Simulation summary

1. Sr4MnSn3O12 [Im-3m]: r2SCAN+U volume 12.8 Å³ per atom